First-principles data

compound  space group  system  functional  remark  surface energy [J/m2]
CuPt-ordered GaP0.5As0.5  No. 160  (11-20) surface plane, 5.8 Å thick  SevenNet-0+D3(BJ) (machine-learned potential)  -  0.90
NaBiS2  Fdd2  (010) surface, 8.7 Å film  GGA-PBE  -  0.32
GaTi2SeS2  No. 5  (100) surface plane, 3.5 Å thick  GGA-PBEsol  -  0.75
Ti2FeS2Se2  No. 12  (110) surface plane, 9.7 Å thick  GGA-PBEsol  doubtful  1.00
AlGaNAs  No. 156  (11-20) surface plane, 3.6 Å thick  PBE+D3(BJ)  doubtful: it includes the strain energy of another functional's geometry  0.42
In2AlGa3N6  No. 157  (10-10) surface plane, 9.9 Å thick  r²SCAN  doubtful: it includes the strain energy of another functional's geometry  1.67
ordered W0.5Mo0.5N  No. 187  (11-20) surface plane, 8.5 Å thick  GGA-PBEsol  -  2.17
Al2NP  No. 156  (11-20) surface plane, 3.5 Å thick  GGA-PBE  -  0.34
CrSi2  No. 139  (110) surface plane, 4.3 Å thick  r²SCAN  doubtful: it includes the strain energy of another functional's geometry  2.10
Co4Fe  No. 12  (100) surface plane, 3.6 Å thick  MEAM (force field)  -  2.10
Al4TaTi  No. 10  (100) surface plane, 18.1 Å thick  r²SCAN  doubtful: it includes the strain energy of another functional's geometry  1.85
FeB-type MnB  Pnma  (001) surface, 8.1 Å film  MACE-MPA-0 (machine-learned potential)  -  3.00
Co2PtSi6  No. 71  (001) surface plane, 5.8 Å thick  r²SCAN  -  1.89
In2AlAs2Sb  Imm2  (100) surface, 4.4 Å film  GGA-PBE  -  0.38
Fe2CeSi2  No. 139  (101) surface plane, 7.3 Å thick  PET-OMat-S (machine-learned potential)  -  2.02
ilmenite SnCdO3  -  (11-20) surface plane, 11.0 Å thick  revPBE  doubtful: it includes the strain energy of another functional's geometry  0.95